Computed values

crystal & case & method & remark & outward kinetic energy left to the O once it has escaped (estimated after a recoil of 5.819 eV) [eV] & outward kinetic energy left to the O once it has escaped (estimated after a recoil of 7.976 eV) [eV] \\
\hline
(0001)-oriented ruthenium with 7.9 × 10¹⁴ oxygen atoms/cm² added to its bare surface & recoil ejection of O from the surface, O recoil perpendicular to and away from the surface, outermost site, 3 O–Ru surface bonds, cell area 0.76 nm², 0 K & r2SCAN molecular dynamics & not checked against measurements & 0.17 & 2.39 \\